formula; space group; system; method; remark; result
SnSeTe; C2/m; using the PtSeTe cell parameters; rev-vdW-DF2; -; density of states within about 0.2 eV of the Fermi level 0.326 states/eV per atom
Au6InSn; Fm-3m; -; WC; -; density of states within about 0.2 eV of the Fermi level 0.333 states/eV per atom
barium strontium copper silicide BaSrCu2Si2; P-3m1; -; DFT-HSE06; -; density of states within about 0.2 eV of the Fermi level 0.529 states/eV per atom
NbRuN2; Pmc21; -; r2SCAN+D3(BJ)+SOC; -; density of states within about 0.2 eV of the Fermi level 0.409 states/eV per atom
CdSe; Fm-3m; +1.2% biaxial strain in the (110) plane; MS2; -; "density of states within about 0.2 eV of the Fermi level 0.208 states/eV per atom; mean Fermi velocity 3.390 10⁵ m/s; energy relative to the unstrained cell 2.169 meV/atom; mean in-plane stress, positive in tension 1.330 GPa"
In4SSeTe4; Pm; using the Sb4SSeTe4 cell parameters; DFT (LDA); -; density of states within about 0.2 eV of the Fermi level 0.245 states/eV per atom
La-Zn-Ga compound LaZnGa; P6_3/mmc; -; MS2; -; density of states within about 0.2 eV of the Fermi level 0.698 states/eV per atom
Ag-In-Al compound Ag3InAl6; P-3m1; -; TM; doubtful; density of states within about 0.2 eV of the Fermi level 0.334 states/eV per atom